First-principles data

GaAgZn2Sr (I4mm, #107) / PET-MAD-S 1.6 (machine-learned potential) / compression modulus 57 GPa
In2TeS4 (C2/m, #12) / MACE-MPA-0+D3(BJ) (machine-learned potential) / atomic volume 25.7 Å3/atom